First-principles data

compound  symmetry  system  functional  work function [eV]  lab value
YZr4N4  I4/m  (110) surface  r2SCAN  2.5  -
TaHfSe4(100) surface  C2/m, monoclinic  -  vdW-DF-cx  5.0  -
Ta3Al  Pm-3n  (310) surface  r²SCAN+rVV10  4.3  -
Pt3La2Si(110) surface  Pmm2, orthorhombic  -  r2SCAN  3.1  -
LuOsB2  Pnma  (210) surface  r2SCAN  4.2  -
AlIr3Sc2(11-20) surface  P-3m1, trigonal  -  r2SCAN  4.4  -
vanadium(IV) oxide (VO2)  C2, monoclinic  (60-1)-oriented surface  r2SCAN  5.0  VO2 (P21/c): work function = 4.81 eV
Ti5VC3  C2/m  (001) surface  r2SCAN  4.5  -
Y12Cu5In  Immm  (101) surface  PBEsol  3.6  -
BiPd6Tm(113) surface  P4/mmm, tetragonal  -  r2SCAN  4.3  -
TlPd2(210) surface  Pnma, orthorhombic  -  r2SCAN  4.4  -
Pd6SnSb  P4/mmm  (201) surface  r2SCAN  4.7  -
BiRhCa(101) surface  Pnma, orthorhombic  -  PBEsol  3.2  -
Ru3MnTi4(118) surface  P4/mmm, tetragonal  -  r2SCAN  3.7  -
Cu3Au4In  I4/mmm  (001) surface  r2SCAN  4.3  -
La2ZnSnBi3  P-4m2  (110) surface  r²SCAN+rVV10  3.8  -